Calculated properties

Zn7Se5Te2 [#160] was studied in PBEsol, where its volume equals 23.9 Å³ per atom. Al2ZrGe [#139] was studied in PBEsol, where its density of states within about 0.2 eV of the Fermi level equals 0.415 states/eV per atom, its mean Fermi velocity equals 5.031 10⁵ m/s, its shear modulus (Hill average) equals 73.70 GPa, its Young's modulus (Hill average) equals 181.6 GPa, its elastic constant C11 equals 206.1 GPa and its elastic constant C12 equals 110.0 GPa.